Computed values

CH3CH2C(O)CHCHCHCH adsorbed on Mo(110) was studied in rev-vdW-DF2, where its net Bader charge on the adsorbate equals -2.05 e, its work function change on adsorption (one adsorbate per 1.12 nm²) equals -0.77 eV and its highest harmonic wavenumber of the adsorbate equals 3036 cm-1. CH2C(CH)OH on Ru(10-15) was studied in rev-vdW-DF2, where its net Bader charge on the adsorbate equals -0.57 e, its work function change on adsorption (one adsorbate per 1.35 nm²) equals -0.25 eV and its highest harmonic wavenumber of the adsorbate equals 3063 cm-1.